First-principles data

At the r2SCAN meta-GGA level, ZnGeO3 (C2/c) shows a highest infrared-active longitudinal optical mode frequency of 864 cm^-1.

According to r2SCAN+U and HSE06, Ca<sub>3</sub>Cr<sub>2</sub>O<sub>12</sub>Si<sub>3</sub> garnet has a highest infrared-active longitudinal optical mode frequency of 991 cm^-1.

At the r2SCAN and r2SCAN+rVV10 level, rhombohedral Sb<sub>2</sub>SeTe<sub>2</sub> (R3m) shows a highest infrared-active longitudinal optical mode frequency of 182 cm^-1.

According to r2SCAN meta-GGA, tetragonal KLiSe (P4/nmm) has a highest infrared-active longitudinal optical mode frequency of 388 cm^-1.

According to r2SCAN meta-GGA, monoclinic O<sub>6</sub>PdSr<sub>2</sub>Te (C2/m) has a highest infrared-active longitudinal optical mode frequency of 729 cm^-1.

According to r2SCAN and r2SCAN+rVV10, triclinic NaClO<sub>4</sub>·2H<sub>2</sub>O (P-1) has a highest infrared-active longitudinal optical mode frequency of 3767 cm^-1.

At the r2SCAN meta-GGA level, orthorhombic N<sub>5</sub>NbSr<sub>2</sub>W (Cmc2<sub>1</sub>) shows a highest infrared-active longitudinal optical mode frequency of 951 cm^-1.

According to r2SCAN+U and HSE06, monoclinic Mo<sub>2</sub>O<sub>16</sub>P<sub>4</sub>Sr (P2<sub>1</sub>/c) has a highest infrared-active longitudinal optical mode frequency of 1271 cm^-1.

According to r2SCAN and r2SCAN+rVV10, cubic Bi<sub>4</sub>Ca<sub>12</sub>N<sub>3</sub>P (Im-3m) has a highest infrared-active longitudinal optical mode frequency of 491 cm^-1.

According to r2SCAN and HSE06, α-GdKO<sub>8</sub>W<sub>2</sub> has a highest infrared-active longitudinal optical mode frequency of 945 cm^-1.

According to r2SCAN and r2SCAN+rVV10, tetragonal AsBa<sub>2</sub>BiCa<sub>2</sub>O (I4mm) has a highest infrared-active longitudinal optical mode frequency of 344 cm^-1.

According to r2SCAN and r2SCAN+rVV10, trigonal MoS<sub>6</sub>Se<sub>2</sub>W<sub>3</sub> (P3m1) has a highest infrared-active longitudinal optical mode frequency of 468 cm^-1.